Calculated properties

| crystal | space group | method | result |
|---|---|---|---|
| tetragonal MgCuAs | No. 129 | the RPA on a second structure type (on r²SCAN's orbitals) | relative energy of the half-Heusler form by the RPA 46 meV per atom |
| tetragonal LiZrGe | No. 129 | the RPA on a second structure type (on r²SCAN's orbitals) | relative energy of the half-Heusler form by the RPA 318 meV per atom; absolute RPA energy difference from the half-Heusler form 318 meV per atom |